Calculated properties

Q: What does r²SCAN+U give for the (100) facet of MnNaCs2F6 (space group C2/m) (Cs termination above F and Cs)?
A: The offset of the empty surface band minimum below the bulk CBM is 0.14 eV and the isotropic surface stress f (tensile positive) is 0.3 N/m.